Computed values

crystal & system & method & remark & result \\
\hline
P substituting for Cu at the coincidence interface of Al-terminated θ-CuAl2(001) with TiN(001) & one solute atom per 0.72 nm², matched at 1:4 surface cells, rotated by 0°, TiN strained by 0.3% and 0.3% & RPBE & the same calculation in r2SCAN missed its lab check; an idealized interface, with no sites tried inside the TiN & Rice-Wang strengthening energy per solute atom (positive = strengthening, negative = embrittling), solute remaining on the CuAl2 surface -0.98 eV \\
O impurity in the Σ17 (410)/[001] symmetrical tilt grain boundary of fcc Cu & 1 solute atom per 0.79 nm² & RPBE & only its sign in r2SCAN was checked against measurements & Rice-Wang embrittlement energy per solute atom, signed negative for embrittlers and positive for cohesion enhancers, solute at its lowest-energy site on either fracture surface -0.91 eV \\
Mg at the Al Σ3 (112)[1-10] symmetric tilt GB (fcc) & 1 solute atom per 0.78 nm² & GGA-PBEsol & only its sign in r2SCAN was checked against measurements & Rice-Wang embrittlement energy per solute atom, signed negative for embrittlers and positive for cohesion enhancers, solute at its lowest-energy site on either fracture surface -0.17 eV \\
Ag at the Cu/TaN coincidence phase boundary, (111) plane of Cu against the Ta-terminated (0001) plane of WC-type TaN & solute coverage 1 atom per 0.66 nm², 4:3 coincidence cell, 30° rotation, TaN strained -0.6% and -0.6% & RPBE & the same calculation in r2SCAN missed its lab check; an idealized interface, with no sites tried inside the TaN; the conductor would break within itself first & change in Griffith work of interfacial separation per solute atom (Rice-Wang, negative if embrittling), solute on the copper fracture surface -0.42 eV \\
Sn at the Rh Σ11 (113) symmetric tilt GB with [1-10] tilt axis (fcc) & 1 solute atom per 0.84 nm² & r2SCAN meta-GGA & only its sign was checked against measurements & Rice-Wang embrittlement energy per solute atom, signed negative for embrittlers and positive for cohesion enhancers, solute at its lowest-energy site on either fracture surface -1.33 eV; change in ideal work of separation per area, solute in its most stable free-surface site on either side -0.25 J/m2 \\
Cl in place of Al at the RuAl(110) / TiN(111) (Ti-terminated) coincidence interface & solute coverage 1 atom per 1.64 nm², 13:21 coincidence cell, 11.3° rotation, TiN strained 1.7% and -1.2% & RPBE & the same calculation in r2SCAN missed its lab check; an idealized interface, with no sites tried inside the TiN; a lower, rearranged form isn't counted; the conductor would break within itself first & Rice-Wang strengthening energy per solute atom (positive = strengthening, negative = embrittling), solute remaining on the RuAl surface -2.21 eV \\
Cu in place of Si at the Σ = 5 (310) symmetric tilt grain boundary (tilt axis [001]) in fluorite NiSi2 & 1 solute atom per 0.92 nm² & GGA-PBEsol & not checked against measurements; the fracture surfaces are metastable; the cut leaves faces that lie above the crystal's plain ones & solute-induced change in the work of separation per solute atom in the Rice-Wang model, solute staying where cleavage leaves it (negative = embrittling) 1.04 eV \\
Sn at the coincidence interface of Cu(111) with C-terminated 3C-SiC(-1-1-1) & one solute atom per 0.72 nm², matched at 13:9 surface cells, rotated by 13.9°, SiC strained by -1.4% and -1.4% & r2SCAN meta-GGA & this method missed its lab check; an idealized interface, with no sites tried inside the SiC; includes a transfer of charge that parted faces wouldn't have & Rice-Wang strengthening energy per solute atom (positive = strengthening, negative = embrittling), solute remaining on the SiC surface -1.93 eV; solute-induced change in the work of separation per unit area, with the solute left on the SiC fracture surface -0.43 J/m2 \\
B at the Rh(111)‖3C-SiC(111) coincidence interface, SiC being Si-terminated & solute coverage 1 atom per 0.75 nm², 4:3 coincidence cell, 30° rotation, SiC strained 0.7% and 0.7% & RPBE & the same calculation in r2SCAN missed its lab check; an idealized interface, with no sites tried inside the SiC; a lower, rearranged form isn't counted; the conductor would break within itself first & change in Griffith work of interfacial separation per solute atom (Rice-Wang, negative if embrittling), solute on the rhodium fracture surface 0.04 eV \\
N at the Rh/TaN coincidence phase boundary, (111) plane of Rh against the Ta-terminated (0001) plane of WC-type TaN & solute coverage 1 atom per 1.00 nm², 16:13 coincidence cell, 13.9° rotation, TaN strained 1.5% and 1.5% & RPBE & the same calculation in r2SCAN missed its lab check; an idealized interface, with no sites tried inside the TaN; the conductor would break within itself first & change in Griffith work of interfacial separation per solute atom (Rice-Wang, negative if embrittling), solute on the rhodium fracture surface -0.09 eV \\
interstitial F at the tetragonal WSi2(110)/N-terminated TiN(111) interface & solute coverage 1 atom per 0.71 nm², 4:9 coincidence cell, 0.2° rotation, TiN strained 1.2% and 0.4% & GGA-PBEsol & the same calculation in r2SCAN missed its lab check; an idealized interface, with no sites tried inside the TiN & Rice-Wang strengthening energy per solute atom (positive = strengthening, negative = embrittling), solute remaining on the TiN surface -0.40 eV \\
O segregant at the Al-terminated Ir(111)/α-Al2O3(0001) coincidence interface & solute coverage 1 atom per 0.77 nm², 3:1 coincidence cell, 30° rotation, Al2O3 strained -1.1% and -1.1% & r2SCAN meta-GGA & this method missed its lab check; an idealized interface, with no sites tried inside the Al2O3; the cell's two interfaces act on each other across the thin layer & change in Griffith work of interfacial separation per solute atom (Rice-Wang, negative if embrittling), solute on the iridium fracture surface -2.00 eV; Δ(2γ_int), solute on the Ir fracture surface -0.42 J/m2 \\
C substituting for Si at the (111) twin boundary in MnP-type NiSi & one solute atom per 1.14 nm² & GGA-PBEsol & not checked against measurements; the cut leaves faces that lie above the crystal's plain ones & Rice-Wang embrittlement energy per solute atom, signed negative for embrittlers and positive for cohesion enhancers, solute at its lowest-energy site on either fracture surface -0.55 eV \\
aluminum at the coincidence-lattice interface of copper (111) with the titanium-terminated (111) face of TiN & solute coverage 1 atom per 0.66 nm², 4:3 coincidence cell, 30° rotation, TiN strained -2.4% and -2.4% & GGA-PBEsol & the same calculation in r2SCAN missed its lab check; an idealized interface, with no sites tried inside the TiN; the conductor would break within itself first & Rice-Wang strengthening energy per solute atom (positive = strengthening, negative = embrittling), solute remaining on the TiN surface 0.93 eV \\
Σ3 (112)[1-10] symmetric tilt CSL boundary in CsCl-type RuAl with Ru substituted by S & 1 solute atom per 0.87 nm² & r2SCAN meta-GGA & not checked against measurements; the host has moments that may be an artifact & Rice-Wang embrittlement energy per solute atom, signed negative for embrittlers and positive for cohesion enhancers, solute at its lowest-energy site on either fracture surface -3.25 eV; change in ideal work of separation per area, solute in its most stable free-surface site on either side -0.60 J/m2; surface segregation energy from a substitutional site in bulk RuAl, solute at its most stable site on either fracture surface (negative if bound) -4.22 eV \\
interstitial F at the coincidence interface of C54 TiSi2(001) with Ru(0001) & one impurity atom per 0.79 nm², supercell of 1:3 surface unit cells, 29.9° in-plane rotation, 2% and 1.4% strain applied to ruthenium, indexed with a < b < c & GGA-PBEsol & the same calculation in r2SCAN missed its lab check; an idealized interface, with no sites tried inside the Ru; the conductor would break within itself first & change in Griffith work of interfacial separation per solute atom (Rice-Wang, negative if embrittling), solute on the ruthenium fracture surface -2.66 eV \\
interstitial O at the coincidence interface of Si-terminated CoSi2(111) with Si-terminated 3C-SiC(111) & one solute atom per 1.10 nm², matched at 9:13 surface cells, rotated by 13.9°, SiC strained by 1.5% and 1.5% & RPBE & the same calculation in r2SCAN missed its lab check; an idealized interface, with no sites tried inside the SiC & Rice-Wang strengthening energy per solute atom (positive = strengthening, negative = embrittling), solute remaining on the CoSi2 surface 0.01 eV \\
Sb incorporated on the Si sublattice where Si-terminated CoSi2(111) meets Ru(0001) in a coincidence lattice & area per solute 0.86 nm², surface cell ratio 7:13, relative rotation 5.2°, residual Ru strain 2% / 2% & RPBE & the same calculation in r2SCAN missed its lab check; an idealized interface, with no sites tried inside the Ru; the conductor would break within itself first & Rice-Wang strengthening energy per solute atom (positive = strengthening, negative = embrittling), solute remaining on the CoSi2 surface -1.81 eV \\
P on the Cu sublattice at the metastable structure of the Σ5 (310)[001] symmetric tilt boundary in θ-CuAl2 & 1 solute atom per 0.91 nm² & GGA-PBEsol & not checked against measurements & solute-induced change in the work of separation per solute atom in the Rice-Wang model, solute staying where cleavage leaves it (negative = embrittling) -0.45 eV \\
Ti at the Σ5 (210)[001] symmetric tilt grain boundary in fcc Ir & one solute atom per 0.83 nm² & r2SCAN meta-GGA & only its sign was checked against measurements; the fracture surfaces are metastable & Rice-Wang embrittlement energy per solute atom, signed negative for embrittlers and positive for cohesion enhancers, solute at its lowest-energy site on either fracture surface -0.17 eV; change in ideal work of separation per area, solute in its most stable free-surface site on either side -0.03 J/m2 \\
Al_Si at the (211) twin boundary in C11b MoSi2 & 1 solute atom per 0.85 nm² & r2SCAN meta-GGA & not checked against measurements & Rice-Wang embrittlement energy per solute atom, signed negative for embrittlers and positive for cohesion enhancers, solute at its lowest-energy site on either fracture surface 0.66 eV; change in ideal work of separation per area, solute in its most stable free-surface site on either side 0.12 J/m2; surface segregation energy from a substitutional site in bulk MoSi2, solute at its most stable site on either fracture surface (negative if bound) -0.01 eV \\
Σ3 (112)[1-10] symmetric tilt CSL boundary in CsCl-type RhAl with Rh substituted by Ta & 1 solute atom per 0.87 nm² & RPBE & not checked against measurements & solute-induced change in the work of separation per solute atom in the Rice-Wang model, solute staying where cleavage leaves it (negative = embrittling) 0.87 eV \\
Sc at the symmetric [1-100] tilt grain boundary with (11-21) boundary plane in hcp Ru & 1 solute atom per 0.84 nm² & GGA-PBEsol & only its sign in r2SCAN was checked against measurements & Rice-Wang embrittlement energy per solute atom, signed negative for embrittlers and positive for cohesion enhancers, solute at its lowest-energy site on either fracture surface -1.81 eV \\
W at the coincidence interface of Ru(0001) with Al-terminated α-Al2O3(0001) & solute coverage 1 atom per 0.76 nm², 3:1 coincidence cell, 30° rotation, Al2O3 strained -1.6% and -1.6% & r2SCAN meta-GGA & this method missed its lab check; an idealized interface, with no sites tried inside the Al2O3; the cell's two interfaces act on each other across the thin layer & change in Griffith work of interfacial separation per solute atom (Rice-Wang, negative if embrittling), solute on the ruthenium fracture surface 0.05 eV; Δ(2γ_int), solute on the Ru fracture surface 0.01 J/m2 \\